Computed values

According to r2SCAN+rVV10, HfO2 in the monoclinic P21/c phase with cation-site fractions of 6.25% Al and 6.25% Gd and a compensating O-site vacancy fraction of 3.12% (zero stress, one Hf28Al2Gd2O62 special quasirandom structure (SQS)) has an effective coordination number of Al of 5.1, a mean bond length of Al of 1.915 Å, an effective coordination number of Hf of 6.4, a mean bond length of Hf of 2.111 Å, an effective coordination number of Gd of 6.5 and a mean bond length of Gd of 2.311 Å.
At the r2SCAN+rVV10 level, Ca/Hf co-doped zinc-blende Al0.75Sc0.25N (8.33% Ca and 8.33% Hf, as fractions of cation sites) (zero stress, one Al28Sc12Hf4Ca4N48 special quasirandom structure (SQS)) shows an effective coordination number of Al of 4.0, a mean bond length of Al of 1.920 Å, an effective coordination number of Sc of 3.9, a mean bond length of Sc of 2.070 Å, an effective coordination number of Ca of 4.0 and a mean bond length of Ca of 2.277 Å.